Simulation summary

## wurtzite GaN (space group P63mc), Li on Ga's site next to interstitial F, charge -2, spin 1/2, about Cs symmetry, nucleus: Ga with 4 N at 1.88 to 1.97 Å, 1.88 Å from the atom with the most spin
HSE06 results
remark: the isotropic part lacks core polarization
isotropic ⁶⁹Ga hyperfine coupling a: -101 MHz
axial ⁶⁹Ga hyperfine coupling b (A∥ = a + 2b): 2.38 MHz